Simulation summary

DFT (r2SCAN) predicts that Cr₂Gd₂C₃ (space group C2/m) (remark: the magnetic order is undecided) has a largest atomic moment of 6.97 μB, a magnetisation of 0.05 T, a size of the spin polarisation at Fermi level of 3 % and a lead of parallel spins over the best other order of -9 meV per magnetic atom.
optB86b-vdW predicts that MoBi₂O₅Br₂ (space group Amm2) has a density of 6.25 g/cm³ and an energy above competing phases of 97 meV/atom.
DD-r²SCANH with spin-orbit coupling predicts that LuOCl (space group Amm2) has an excess of the least direct gap over the band gap by DD-r2SCANH of 0.00 eV.
DFT (r2SCAN) predicts that Na2AlBO4 (space group Pc) has a net moment of 0.00 μB per atom.
hybrid DFT (HSE06) gives LuKRb₂Br₆ (space group P2₁/c) a theoretical band gap of 5.59 eV.
r²SCAN+rVV10 gives FeLu₄I₄ (space group Ibam) an energy of formation of -0.92 eV per atom.
When SbTeI (orthorhombic) is measured, the density is 5.96 g/cm³ (X-ray density). r²SCAN+rVV10 predicts that SbTeI (space group P3m1) has a density of 5.72 g/cm³, an energy above competing phases of -27 meV/atom and a cohesive energy of 2.51 eV/atom.
DFT (r2SCAN) predicts that famatinite In₀.₂₅Ga₀.₇₅As has a density of 5.38 g/cm³, an energy above competing phases of 12 meV/atom and a cohesive energy of 3.23 eV/atom.
HSEsol gives Cs₂Si₂Se₅ (space group I-42m) a net moment of 0.00 μB per atom.
hybrid DFT (HSE06) predicts that elpasolite AlKCs₂F₆ has a theoretical band gap of 9.20 eV.
HSEsol predicts that PdBe₂S₃ (space group P-4m2) has a volume of 15.4 Å³ per atom.
In experiments on NbLiO3 (R3c), the smallest direct gap is 4.0 eV (single crystal, 298 K, direct transition). hybrid DFT (HSE06) gives NbLiO₃ (space group C2/m) a theoretical least direct gap of 4.35 eV.